180° domain wall parallel to (10-10) in Al<sub>0.741</sub>Mg<sub>0.130</sub>Ti<sub>0.130</sub>N (wurtzite, P6_3mc), the zigzag inversion boundary IDB*, one random arrangement of 216 sites
functional: HSE06 on r2SCAN+rVV10 geometries
remark: not checked against measurements
γ<sub>DW</sub>: 179 mJ/m²
mean energy barrier for one-step propagation of a planar domain wall: 365 mJ/m²

hydroxylated wurtzite ZnO(0001), with 5.6 bridging OH per nm², C atom (bonded to H and 2 C; one of 5 alike) of intact adsorbed aniline, coverage 0.92 per nm²
functional: PBEsol ΔSCF on r2SCAN+rVV10 geometries
remark: the slab has an unscreened polarization field; the slab's own field lowers the top's lines by roughly 0.2 eV against the substrate's; a bond of the surface opens
C 1s BE (vs. E<sub>vac</sub> of the adsorbate-free surface, one-point calibration to experiment): 288.41 eV

amorphous InGaZnO4 (cooled at 3 K/ps), In atom (bonded to 6 O at 2.09 to 2.40 Å), defect-free, quenched sample 3
functional: r2SCAN with semicore states
remark: such values missed their lab check, which had only other elements; a learned potential made the glass
quadrupole coupling constant C_Q of ¹¹⁵In: 217 MHz

Ru(0001), with a quarter layer of O in hcp hollows (2×2), C atom (in C8H10O2Ru; bonded to O and Ru, and to 3 Ru of the surface; one of 2 alike) of the adsorbed product of the step Ru(dmbd)(CO)3 → Ru(dmbd)(CO)2* + CO* (dmbd = 2,3-dimethylbutadiene), coverage 0.99 per nm²
functional: r2SCAN on r2SCAN+rVV10 geometries
remark: the product may have lower forms
initial-state Bader charge of C (no core hole): 0.52 e
Bader atomic charge q(C) in the core-hole final state, hole charge counted: -0.19 e
ΔN<sub>Bader</sub> of the adsorbate (core-hole state minus ground state, overestimates charge transfer): 1.09

the reaction 3 Mo(PF3)6(g) + 1/2 Si2H6(g) → Mo3Si(s) + 18 PF3(g) + 3/2 H2(g)
functional: RPBE//rev-vdW-DF2
remark: this method missed its lab check, putting depositions too far uphill
electronic contribution to the reaction energy: 4.23 eV
ΔG at 200 °C with each gas at 1 bar: -9.44 eV
ΔG at 300 °C with each gas at 1 bar: -12.00 eV
ΔG at 400 °C with each gas at 1 bar: -14.52 eV

a free-standing (-111) film of 2 cation layers cut from monoclinic (P21/c) ZrO2, with 4 H2O taken up on each face per 44 Å² cell
functional: r2SCAN+rVV10
remark: not checked against measurements
Δd_1,2/d<sub>bulk</sub> (cation layers counted from the surface, average of both surfaces): -0.3 %

nickel monosilicide (NiSi) (Pnma, #62), platinum-for-nickel substitution
functional: DFT-r2SCAN
remark: not checked against measurements
formation energy relative to the most stable Pt site in the extreme Ni-rich limit, where a native defect has zero formation energy: 0.00 eV
formation energy relative to the most stable Pt site in the extreme Si-rich limit, where a native defect has zero formation energy: 0.00 eV
formation energy relative to the most stable Pt site, at the midpoint of the chemical potential range: 0.00 eV

gaseous ZrCl2I⁻, triplet, anion of: dichloroiodozirconium
functional: ωB97X-D3(BJ)
remark: a ground state's spin is unsure
charge on the Zr atom from Hirshfeld population analysis (HPA): 0.10 e
q<sub>Hirshfeld</sub> per Cl atom: -0.35 e
charge on the I atom from Hirshfeld population analysis (HPA): -0.40 e
Hirshfeld spin density on Zr: 1.80
Hirshfeld spin population per Cl atom: 0.04
Hirshfeld spin density on I: 0.11

scandium trialuminide (Al<sub>3</sub>Sc) (Pm-3m, #221), vacancy-mediated migration of magnesium, on Al's site, paired with a vacancy of Al
functional: PBEsol on r2SCAN geometries
remark: not checked against measurements
impurity–vacancy binding energy (positive if attractive): -0.05 eV

bare (110)-oriented tungsten surface, ordered monolayer of the alcohol C4H10O (R-OH → RO* + ½ H2, R = butyl), 4.04 molecules per nm², 2 per cell
functional: rev-vdW-DF2
remark: this kind of calculation missed its lab check; such tilts were far too large
mean chain tilt from the substrate normal: 40.5 degrees

trivalent Si (bonded to one Ge, one O and one Si) with added Br near the interface of the HfO<sub>2</sub>/SiO<sub>2</sub> gate dielectric with strained Si<sub>0.75</sub>Ge<sub>0.25</sub>(001) lattice-matched to Si, 0.6 Å into the Si0.75Ge0.25 from interface 1, the upper (001) face of Si0.75Ge0.25 against SiO2
functional: DFT-HSE06
remark: one site in one model; the site was built around H, so may be tight; a lower structure may be missing; not checked against measurements
E<sub>b</sub>(Br) at constant q = 0 (vs. free Br atom, E<sub>b</sub> > 0 means bound): 2.93 eV
binding energy (BE) relative to gas-phase atomic Br (E<sub>F</sub> − E<sub>VBM</sub> = 0 in Si<sub>0.75</sub>Ge<sub>0.25</sub>, positive means bound): 2.66 eV
Br binding energy E<sub>b</sub> (free-atom reference, positive if bound, E<sub>F</sub> at Si<sub>0.75</sub>Ge<sub>0.25</sub> midgap): 2.93 eV
binding energy relative to an isolated Br atom with the Fermi level at the conduction band minimum of Si<sub>0.75</sub>Ge<sub>0.25</sub> (positive = bound): 2.93 eV

non-crystalline In–Ga–Zn oxide with [In]:[Ga]:[Zn] = 1:1:4, Zn atom (bonded to 4 O; 2.49 Å from the defect) at interstitial H (charge -1; as a hydroxyl; nearest metals Zn at 2.5 Å, Zn at 2.6 Å, In at 2.7 Å, In at 2.8 Å and Zn at 2.9 Å)
functional: LAK on r2SCAN geometries
remark: such values missed their lab check; a learned potential made the glass; it may ionize in a larger cell; metals trap two of the electrons, and in HSE06 such forms are almost never as stable as charge +1
⁶⁷Zn quadrupole coupling C_Q (eQV_zz/h): 15.5 MHz

2H-molybdenum ditelluride, zinc in an interstitial position
functional: r2SCAN+rVV10 with HSE06 band edges
remark: a lower state may be missing; such peaks were too low in GaN
PL band maximum ħω_max for radiative capture of a CBM electron in charge state +2: 0.67 eV

elementary step acacH* → acac* + H* on the (111) surface of copper, Hacac: acetylacetone (enol), acac: acetylacetonate
functional: r2SCAN+rVV10//rev-vdW-DF2
remark: not checked against measurements
Δ<sub>r</sub>E for separately adsorbed species: -0.28 eV

a-WO<sub>3</sub> with 4.1 OH/nm² (W native oxide model), reaction O-H* + Ru(acac)3 → O-Ru(acac)2* + Hacac (Ru(acac)3 = tris(acetylacetonato)ruthenium), 1.46 nm² cell, gas at 10 Pa
functional: transition-state theory on rev-vdW-DF2//r2SCAN+rVV10
remark: this method missed its lab check on sticking probabilities; a higher saddle may lie on the way; an unconfirmed saddle; one patch of a glass that a learned potential made
E<sub>a</sub>(from adsorbed state, 250 °C) in the Arrhenius rate law: 0.90 eV
lg(k/s⁻¹) for the reaction starting from the adsorbed state, 250 °C: 3.5
decadic logarithm of the reaction probability per incident molecule at 250 °C: -4.5

tantalum disilicide (TaSi<sub>2</sub>) (P6<sub>2</sub>22, #180), Co<sub>i</sub> migration
functional: DFT-r2SCAN
μ(Co) at the transition state: 0.8 Bohr magnetons
V<sub>rel</sub> (saddle point): 14.4 Å3
minimum Co-Si distance at the transition state: 2.06 Å
minimum Co-Ta distance at the transition state: 2.47 Å

otherwise Cl-covered Si(001)-2×1, reaction SnH4(g) → SnH3* + H* (dissociative adsorption) at the two atoms of one dimer (bare Si and bare Si), 2.36 nm² cell
functional: r2SCAN+rVV10
remark: so low a frequency is only rough
lower bound for the imaginary frequency ν‡ at the saddle point: 27 cm-1

(301)[010] symmetric tilt GB in C11b-structure MoSi<sub>2</sub>
functional: LAK + Landauer transport
remark: the same calculation in r2SCAN missed its lab check on pure metals' clean boundaries; sensitive to the cell, as the crystal has few channels
area-specific resistance: 14.2 fΩ m²
1 − T̄ (T̄ = mean electron transmission probability): 59.6 %
Landauer conductance per unit area: 0.04191 ×10¹⁵ S/m²

Ge(100)-(2×1), with one H on each dimer atom, gain peak (mostly the antisymmetric deformation of CH3 bonded to N) in the infrared difference spectrum (after less before, reacting groups only, field normal to the surface, 20 cm-1 line width) of the step Ge-H* + SiMe3(NMe2) → Ge-NMe2* + SiHMe3, 1.3 nm² cell
functional: r2SCAN+rVV10
remark: not checked against measurements; this method's intensities are noisy on Si and Ge, and weak ones by twofold or more; the product may have lower forms
height-matched single-line IR intensity gained per simulation cell: 5.4 km/mol

hydrogenated a-SiCN containing 39 atom % H (Si<sub>36</sub>N<sub>22</sub>C<sub>28</sub>H<sub>54</sub> supercell), reaction Si-CH3 + H2 → Si-H + CH4 of one molecule with one Si-CH3 bond, at one 1.87 Å bond picked as typical, with the attacked Si bonded to 1 H and 3 C, and the leaving C to 3 H and 1 Si at angles of 105°, 113° and 114° to the bond, at the transition state
functional: r2SCAN+rVV10
remark: the glass is a bond-switching model; other bonds change too
net Bader charge of the silicon atom under attack: 2.78 e
q<sub>Bader</sub>(leaving C): -0.48 e
net atomic charge of the molecule's attacking H from Bader analysis: -0.50 e
partial charge (Bader) on the transferred H: 0.09 e

single Mo atom on unsupported pristine monolayer hexagonal BN at 2% equibiaxial tensile strain
functional: HSE06+rVV10 on r2SCAN+rVV10 geometries
remark: the same calculation in r2SCAN+rVV10 missed its lab check
E<sub>b</sub> at the lowest-energy site, relative to the free atom (positive = bound): 0.24 eV
saddle-point energy for passing through, measured from the free-atom limit: 5.48 eV

2H-WS2 (P63/mmc), vacancy of W next to a vacancy of W, 2H polytype, at the measured lattice, charge 0
functional: DFT-r2SCAN
S Bader charge (one atom, 0.9 Å from the defect center): -0.15 e
S Bader charge (one atom, 1.8 Å from the defect center): -0.21 e
W Bader charge (one atom, 2.5 Å from the defect center): 1.49 e
S Bader charge (one atom, 2.8 Å from the defect center): -0.60 e
S Bader charge (one atom, 3.0 Å from the defect center): -0.63 e
S Bader charge (one atom, 3.3 Å from the defect center): -0.56 e

the aqueous cleavage of the Si-N bond of Si(OH)3-NHSiF3 (a cluster model of silicon nitride) by HF, 3 further explicit waters, etchant at 1 mol/L, associative path
functional: ωB97M-V/C-PCM//B3LYP-D4
remark: this method missed its lab check; the change with temperature is unreliable; ωB97M-V's Si-N barriers are far below those from measured etch rates
log10 of the Eyring rate constant per bond (s⁻¹) at 80 °C and 1 M etchant: 1.3

dissociation of adsorbed CHCHO into adsorbed CHCO and H on Mo(111)
functional: harmonic transition-state theory on RPBE//rev-vdW-DF2
log10 of the forward rate constant in s⁻¹ at 200 °C: 6.1
log10 of the forward rate constant in s⁻¹ at 300 °C: 7.2
log10 of the forward rate constant in s⁻¹ at 400 °C: 8.0
log10 of the backward rate constant in site⁻¹ s⁻¹ at 300 °C and unit coverages: 4.3